Formula & Symmetry & Method & Cell volume per atom [Å³/atom] \\
\hline
Sr4As2ClBr & P-1 & GGA-PBEsol & 30.6 \\
HfTi3C2N2 & R-3m, No. 166 & PET-OMat-S (machine-learned potential) & 10.5 \\